Within r2SCAN, trigonal InGeIrO$_6$ (space group P-31c) is found to have a F$_{vib}$(50 K) of 72 meV atom⁻¹, a F$_{vib}$(100 K) of 70 meV atom⁻¹, a F$_{vib}$(200 K) of 63 meV atom⁻¹, a F$_{vib}$(298 K) of 48 meV atom⁻¹, a F$_{vib}$(600 K) of -32 meV atom⁻¹ and a F$_{vib}$(1000 K) of -193 meV atom⁻¹.
Within r2SCAN, tetragonal W$_5$Si$_3$ is found to have a F$_{vib}$(50 K) of 41 meV atom⁻¹, a F$_{vib}$(100 K) of 38 meV atom⁻¹, a F$_{vib}$(200 K) of 22 meV atom⁻¹, a F$_{vib}$(298 K) of -3 meV atom⁻¹, a F$_{vib}$(600 K) of -121 meV atom⁻¹ and a F$_{vib}$(1000 K) of -337 meV atom⁻¹.
ZnPdO3 (space group R-3) was studied in r2SCAN, where its F$_{vib}$(50 K) equals 68 meV atom⁻¹, its F$_{vib}$(100 K) equals 67 meV atom⁻¹, its F$_{vib}$(200 K) equals 59 meV atom⁻¹, its F$_{vib}$(298 K) equals 44 meV atom⁻¹, its F$_{vib}$(600 K) equals -39 meV atom⁻¹ and its F$_{vib}$(1000 K) equals -204 meV atom⁻¹.
ZrFe6Ge6 (space group P6/mmm) was studied in r2SCAN, where its F$_{vib}$(50 K) equals 36 meV atom⁻¹, its F$_{vib}$(100 K) equals 33 meV atom⁻¹, its F$_{vib}$(200 K) equals 18 meV atom⁻¹, its F$_{vib}$(298 K) equals -7 meV atom⁻¹, its F$_{vib}$(600 K) equals -128 meV atom⁻¹ and its F$_{vib}$(1000 K) equals -346 meV atom⁻¹.
Cd2Si2AsP3 (space group C2) was studied in r2SCAN, where its F$_{vib}$(50 K) equals 45 meV atom⁻¹, its F$_{vib}$(100 K) equals 42 meV atom⁻¹, its F$_{vib}$(200 K) equals 27 meV atom⁻¹, its F$_{vib}$(298 K) equals 2 meV atom⁻¹, its F$_{vib}$(600 K) equals -113 meV atom⁻¹ and its F$_{vib}$(1000 K) equals -324 meV atom⁻¹.
Within r2SCAN, orthorhombic Sr$_2$AgF$_8$ (space group Immm) is found to have a F$_{vib}$(50 K) of 43 meV atom⁻¹, a F$_{vib}$(100 K) of 41 meV atom⁻¹, a F$_{vib}$(200 K) of 26 meV atom⁻¹, a F$_{vib}$(298 K) of 2 meV atom⁻¹, a F$_{vib}$(600 K) of -113 meV atom⁻¹ and a F$_{vib}$(1000 K) of -324 meV atom⁻¹.
Within r2SCAN+U, orthorhombic Bi$_2$CoRuO$_8$ (space group Cmmm) is found to have a F$_{vib}$(50 K) of 60 meV atom⁻¹, a F$_{vib}$(100 K) of 59 meV atom⁻¹, a F$_{vib}$(200 K) of 49 meV atom⁻¹, a F$_{vib}$(298 K) of 31 meV atom⁻¹, a F$_{vib}$(600 K) of -60 meV atom⁻¹ and a F$_{vib}$(1000 K) of -238 meV atom⁻¹.
AgAlSeS (space group I212121) was studied in r2SCAN, where its F$_{vib}$(50 K) equals 36 meV atom⁻¹, its F$_{vib}$(100 K) equals 30 meV atom⁻¹, its F$_{vib}$(200 K) equals 9 meV atom⁻¹, its F$_{vib}$(298 K) equals -22 meV atom⁻¹, its F$_{vib}$(600 K) equals -159 meV atom⁻¹ and its F$_{vib}$(1000 K) equals -399 meV atom⁻¹.
Within r2SCAN+U, fresnoite-type Rb$_2$V$_3$O$_8$ is found to have a F$_{vib}$(50 K) of 67 meV atom⁻¹, a F$_{vib}$(100 K) of 63 meV atom⁻¹, a F$_{vib}$(200 K) of 49 meV atom⁻¹, a F$_{vib}$(298 K) of 27 meV atom⁻¹, a F$_{vib}$(600 K) of -77 meV atom⁻¹ and a F$_{vib}$(1000 K) of -268 meV atom⁻¹.
Within r2SCAN, Ba3Al10GeO20 (space group C2/m) is found to have a F$_{vib}$(50 K) of 82 meV atom⁻¹, a F$_{vib}$(100 K) of 81 meV atom⁻¹, a F$_{vib}$(200 K) of 74 meV atom⁻¹, a F$_{vib}$(298 K) of 61 meV atom⁻¹, a F$_{vib}$(600 K) of -13 meV atom⁻¹ and a F$_{vib}$(1000 K) of -164 meV atom⁻¹.
Within r2SCAN, cubic Mg$_5$Pt$_{10}$Si$_{16}$ (space group F-43m) is found to have a F$_{vib}$(50 K) of 43 meV atom⁻¹, a F$_{vib}$(100 K) of 40 meV atom⁻¹, a F$_{vib}$(200 K) of 25 meV atom⁻¹, a F$_{vib}$(298 K) of 1 meV atom⁻¹, a F$_{vib}$(600 K) of -114 meV atom⁻¹ and a F$_{vib}$(1000 K) of -325 meV atom⁻¹.
SeO2 (space group P42/mbc) was studied in r2SCAN+rVV10, where its F$_{vib}$(50 K) equals 68 meV atom⁻¹, its F$_{vib}$(100 K) equals 65 meV atom⁻¹, its F$_{vib}$(200 K) equals 54 meV atom⁻¹, its F$_{vib}$(298 K) equals 35 meV atom⁻¹, its F$_{vib}$(600 K) equals -60 meV atom⁻¹ and its F$_{vib}$(1000 K) equals -239 meV atom⁻¹.
Within r2SCAN, orthorhombic SrLu$_2$O$_4$ (space group Pnma) is found to have a F$_{vib}$(50 K) of 53 meV atom⁻¹, a F$_{vib}$(100 K) of 50 meV atom⁻¹, a F$_{vib}$(200 K) of 39 meV atom⁻¹, a F$_{vib}$(298 K) of 18 meV atom⁻¹, a F$_{vib}$(600 K) of -83 meV atom⁻¹ and a F$_{vib}$(1000 K) of -275 meV atom⁻¹.
Within r2SCAN+U, rhombohedral BaNiMo$_2$O$_8$ (space group R-3) is found to have a F$_{vib}$(50 K) of 67 meV atom⁻¹, a F$_{vib}$(100 K) of 65 meV atom⁻¹, a F$_{vib}$(200 K) of 52 meV atom⁻¹, a F$_{vib}$(298 K) of 32 meV atom⁻¹, a F$_{vib}$(600 K) of -66 meV atom⁻¹ and a F$_{vib}$(1000 K) of -250 meV atom⁻¹.
LaAuTe2 (space group Pbcm) was studied in r2SCAN+rVV10, where its F$_{vib}$(50 K) equals 15 meV atom⁻¹, its F$_{vib}$(100 K) equals 7 meV atom⁻¹, its F$_{vib}$(200 K) equals -26 meV atom⁻¹, its F$_{vib}$(298 K) equals -70 meV atom⁻¹, its F$_{vib}$(600 K) equals -251 meV atom⁻¹ and its F$_{vib}$(1000 K) equals -551 meV atom⁻¹.
tetragonal LaPS$_4$ (space group I4$_1$/acd) was studied in r2SCAN+rVV10, where its F$_{vib}$(50 K) equals 46 meV atom⁻¹, its F$_{vib}$(100 K) equals 43 meV atom⁻¹, its F$_{vib}$(200 K) equals 27 meV atom⁻¹, its F$_{vib}$(298 K) equals 2 meV atom⁻¹, its F$_{vib}$(600 K) equals -114 meV atom⁻¹ and its F$_{vib}$(1000 K) equals -325 meV atom⁻¹.